## Co7RhW (Imm2)
r²SCAN results
mean interatomic distance between cobalt and its 12 nearest neighbouring atoms: 2.541 Å